## bcc elemental magnesium
GGA-PBEsol results
electronic density of states near the Fermi level (within about 0.2 eV): 0.418 states/eV per atom
⟨v_F⟩: 10.99 10⁵ m/s
elastic modulus C11: 35.45 GPa
elastic modulus C12: 38.64 GPa
elastic modulus C44: 32.21 GPa

## Au2 Ba1 P2 [I4/mmm, tetragonal]
LDA results
electronic density of states near the Fermi level (within about 0.2 eV): 0.216 states/eV per atom

## Sc5P4S [I4/mmm], at 3 GPa
HSE06 results
electronic density of states near the Fermi level (within about 0.2 eV): 0.150 states/eV per atom

## Au2 Ba1 Si1 [P6_3/mmc, hexagonal]
r²SCAN results
electronic density of states near the Fermi level (within about 0.2 eV): 0.398 states/eV per atom
isotropic shear modulus μ (Hill approximation): 23.11 GPa
aggregate Young's modulus Y (VRH): 62.09 GPa
elastic modulus C11: 104.2 GPa
elastic modulus C12: 53.34 GPa
elastic modulus C13: 47.33 GPa